Simulation summary

| compound | space group | system | functional | calculated VBM–CBM gap [eV] |
|---|---|---|---|---|
| cubic NbHf3Se8 | Pm-3m | at p = 4.5 GPa | RPBE | 0.00 |
| tetragonal SnCdO2 | P4/nmm | at p = 0.5 GPa | LDA | 0.92 |
| hexagonal ordered Ge0.5Si0.5O2 | P63mc | - | HSE06@PBE | 6.33 |
| orthorhombic Si2N2O | Cmc21 | biaxially strained by -3% in the (001) plane | HSE06@PBE | 7.10 |